Simulation summary

the cubic Gd3Ga5O12(110)/cubic InAs(110) interface was studied in r2SCAN+rVV10 with HSE06 band edges (remark: 4f levels left out), where its hole barrier from Gd3Ga5O12 into InAs equals -2.30 eV and its electron barrier from InAs into Gd3Ga5O12 equals 2.61 eV.

Within r2SCAN+rVV10, a rhombohedral LaAlO3(01-12)/TiO2(112) (I41/amd) junction is found to have a minimum interfacial distance of 1.81 Å.

ordered In0.75Ga0.25N (Cm, monoclinic) was studied in HSE, where its calculated bandgap equals 1.01 eV.

Within HSE06 with spin–orbit coupling, InSb/In0.4375Al0.5625As0.125Sb0.875 grown on InAs0.125Sb0.875(001) is found to have an electron barrier from InSb into In0.4375Al0.5625As0.125Sb0.875 of 0.397 eV, a hole barrier from InSb into In0.4375Al0.5625As0.125Sb0.875 of 0.171 eV, a calculated band gap of InSb of 0.104 eV and a calculated band gap of In0.4375Al0.5625As0.125Sb0.875 of 0.672 eV.

NiAl(110) on TiC(001) (rock salt structure) was studied in r2SCAN+rVV10, where its interfacial work of separation equals 2.33 J/m², its work of adhesion (limited to the metal's work of cohesion) equals 2.33 J/m², its wetting angle equals 80.5 deg and its equilibrium interfacial distance d_0 equals 1.97 Å.

Within r2SCAN+rVV10, P6/mmm YbSi2(11-21) on P-4m2 Ga2AsP(100) [zincblende (110)], fit 2 is found to have a minimum interfacial distance of 2.30 Å and an interfacial dipole of 0.146 eV.

a trigonal CaI2(0001)/rhombohedral RbPrSe2(0001) junction was studied in r2SCAN+rVV10, where its interfacial work of separation equals 0.152 J/m², its minimum interfacial distance equals 3.87 Å and its interfacial dipole equals 0.737 eV.

Within r2SCAN+rVV10, an orthorhombic RbO(011)/rhombohedral Al2O3(01-12) junction, fit 2 is found to have an interfacial work of separation of 0.346 J/m², a minimum interfacial distance of 2.81 Å and an interfacial dipole of -0.699 eV.

Within r2SCAN+rVV10, a trigonal MgI2(0001)/orthorhombic FeP2(010) junction is found to have an interfacial work of separation of 0.227 J/m², a minimum interfacial distance of 3.67 Å and an interfacial dipole of -0.237 eV.

Within r2SCAN+rVV10, a tetragonal BaZrN2(001)/hexagonal SrAs(10-10) junction is found to have an interfacial work of separation of 0.667 J/m², a minimum interfacial distance of 2.89 Å and an interfacial dipole of -1.22 eV.

Within r2SCAN+rVV10 with HSE06 band edges, the cubic PtP2(100)/orthorhombic BaTiO3(100) interface is found to have a hole barrier from PtP2 into BaTiO3 of 2.59 eV and an electron barrier from BaTiO3 into PtP2 of 0.827 eV.

a rhombohedral Sb(0001)/cubic Si(100) junction, fit 4 was studied in r2SCAN+rVV10 (remark: this method failed a lab check: work of separation), where its interfacial work of separation equals 0.989 J/m².

a tetragonal ZrSiO4(100)/tetragonal InGaSb2(001) [zincblende (100)] junction was studied in r2SCAN+rVV10, where its interfacial work of separation equals 0.738 J/m², its minimum interfacial distance equals 2.10 Å and its interfacial dipole equals -0.780 eV.

Within r2SCAN+rVV10, a cubic Ag(110)/rhombohedral KTbS2(10-14) junction (remark: this method failed a lab check: work of separation) is found to have an interfacial work of separation of 0.950 J/m².

a cubic Ca(111)/hexagonal Ti3Se4(10-10) junction was studied in r2SCAN+rVV10, where its interfacial work of separation equals 1.50 J/m², its minimum interfacial distance equals 2.75 Å and its contact potential difference equals -1.65 eV.

Within r²SCAN, Al0.7Ca0.3O1.35 on GaN (remark: a learned potential made the glass) is found to have a volumetric mass density of the gate dielectric of 2.72 g/cm^3 and an electronic contribution to the insulator's dielectric constant of 2.65.

an orthorhombic Cu3Sn(100) contact on orthorhombic FeP2(010) was studied in r2SCAN+rVV10 with HSE06 band edges (remark: this method failed a lab check: a barrier's change between two metals on one substrate), where its n-type Schottky barrier height equals 0.321 eV and its p-type Schottky barrier height equals 1.29 eV.

a cubic Bi2Ir2O7(110)/cubic BaZrO3(110) junction was studied in r2SCAN+rVV10, where its minimum interfacial distance equals 2.02 Å and its interfacial dipole equals 0.0759 eV.

the rhombohedral ZnTiO3(10-14)/cubic SrO(100) interface, fit 2 was studied in r2SCAN+rVV10 with HSE06 band edges, where its hole barrier from ZnTiO3 into SrO equals -2.21 eV and its electron barrier from SrO into ZnTiO3 equals -2.22 eV.

Pmc21 InGaN2(010) [wurtzite (10-10)] on R-3m NaTmS2(10-14), fit 2 was studied in r2SCAN+rVV10, where its interfacial work of separation equals 0.956 J/m², its minimum interfacial distance equals 2.28 Å and its interfacial dipole equals 0.346 eV.

a tetragonal Mo2N(001)/tetragonal Ba2SnO4(001) junction was studied in r2SCAN+rVV10 (remark: this method failed a lab check: work of separation), where its interfacial work of separation equals 1.06 J/m².

TaNbO2N2 (P21, monoclinic) was studied in r²SCAN, where its crystallographic density D_x equals 8.64 g/cm^3, its formation energy with respect to competing phases equals 0 meV per atom and its atomisation energy per atom equals 7.00 eV atom⁻¹.

Within r2SCAN+rVV10, a cubic Pd(100)/monoclinic Bi2O3(10-1) junction (remark: this method failed a lab check: work of separation) is found to have an interfacial work of separation of 0.965 J/m².

In0.5625Al0.125Ga0.3125P/GaSb0.125P0.875 grown on Al0.0625Ga0.9375As(001) was studied in HSE06 with spin–orbit coupling, where its electron barrier from In0.5625Al0.125Ga0.3125P into GaSb0.125P0.875 equals -0.0642 eV, its hole barrier from In0.5625Al0.125Ga0.3125P into GaSb0.125P0.875 equals -0.436 eV, its calculated band gap of In0.5625Al0.125Ga0.3125P equals 2.00 eV and its calculated band gap of GaSb0.125P0.875 equals 1.50 eV.

Within r2SCAN+rVV10 with HSE06 band edges, the MgI2/W0.5Mo0.5S2 vdW heterojunction is found to have an electron barrier from W0.5Mo0.5S2 into MgI2 of 1.50 eV.

Within r2SCAN+rVV10 with HSE06 band edges, the monoclinic Nb2O5(100)/tetragonal SnO2(100) interface, fit 3 is found to have a hole barrier from Nb2O5 into SnO2 of 0.255 eV and an electron barrier from SnO2 into Nb2O5 of 1.51 eV.

Within r²SCAN, a RuO2 contact to GaAs(100) is found to have an interface energy E_int of -1.68 J/m².

Within HSE06 with spin–orbit coupling, InP/InAs0.125P0.875 on InP(001) is found to have an electron barrier from InP into InAs0.125P0.875 of -0.0583 eV, a hole barrier from InP into InAs0.125P0.875 of -0.0918 eV, a calculated band gap of InP of 1.38 eV and a calculated band gap of InAs0.125P0.875 of 1.23 eV.

a cubic Au(111)/monoclinic ZrMo2O8(20-1) junction was studied in r2SCAN+rVV10 (remark: this method failed a lab check: work of separation), where its interfacial work of separation equals 0.485 J/m².

a hexagonal NbSe2(0001)/tetragonal AgAlSe2(110) junction, fit 3 was studied in r2SCAN+rVV10, where its minimum interfacial distance equals 2.93 Å and its interfacial dipole equals 0.0574 eV.

Fm-3m Cu(100) on I-42d CdSnP2(100) was studied in r2SCAN+rVV10 with HSE06 band edges (remark: this method failed a lab check: a barrier's change between two metals on one substrate), where its n-type Schottky barrier height equals 0.544 eV and its p-type Schottky barrier height equals 0.655 eV.

a hexagonal Cr2AlC(0001)/tetragonal Cu2CdSnTe4(101) junction was studied in r2SCAN+rVV10, where its minimum interfacial distance equals 2.54 Å and its interfacial dipole equals -0.552 eV.